compound  method  remark  binding energy of the free neutral atom to the sheet (positive if bound) [eV]
single S atom adsorbed on a free-standing 2H-WS$_{2}$ monolayer at +2% biaxial strain  HSE06  not checked against measurements  1.55